compound  space group  system  method  remark  WF [eV]
TiAl  P4/mmm  (111) surface, L10 structure, 16.2 Å slab, relaxed in the 1×1 cell, cut between atomic planes 2.31 Å apart, with Ti and Al outermost on both sides  r²SCAN  r2SCAN probably overstates the clean faces' magnetism  4.35
Ir(111) with 1/4 ML of substitutional W in the topmost layer  -  -  GGA-PBEsol  the added element's arrangement is assumed  5.51